Computed values

When Ca3InO (Pm-3m) is calculated with HSE, the calculated band gap is 0.00 eV. We ran r²SCAN on the (010) orthorhombic Au2Ag6Sb surface (Immm) (4.3 Å thick) and found that its calculated band gap is 0.00 eV. When In8AsP2Sb5 (Cm) is calculated with HSE, the calculated band gap is 0.00 eV. When a (100)-cut slab of Ba3Al2GeSi (with a thickness of about 11 Å, orientation given in the ordered crystal's own axes) is calculated with HSE, the calculated band gap is 0.00 eV. When the (110) orthorhombic K2LiInAs2 surface (Cmce) (4.9 Å thick) is calculated with HSE12s, the calculated band gap is 1.12 eV. We ran optB86b-vdW on the (110) surface of Sc8RuCu2 (C2/m) (13.4 Å film) and found that its calculated band gap is 0.00 eV. When the (0001) rhombohedral Ti3Nb2Al2 surface (R-3m) (6.7 Å thick) is calculated with HSE, the calculated band gap is 0.00 eV. When a (100)-cut slab of W2RuNi (thickness ≈ 8 Å, indexed as {110} in the underlying tetragonal cell, Co substituted for the outermost Ni) is calculated with HSE, the calculated band gap is 0.00 eV. When a (110)-cut slab of Nb3Au2 (roughly 10 Å in thickness, outermost Nb sites occupied by Ti) is calculated with r²SCAN, the calculated band gap is 0.00 eV. We ran r²SCAN on the (110) surface of TaMo3 (Fm-3m) (11.2 Å film) and found that its calculated band gap is 0.00 eV. When Cd4S3Se (Cm) is calculated with GW (G0W0 from r2SCAN), the calculated band gap is 1.96 eV. We ran LDA on an isolated sheet of monoclinic Hf3PtSe8 (C2/m) (1-layer slab) and found that its calculated band gap is 0.45 eV.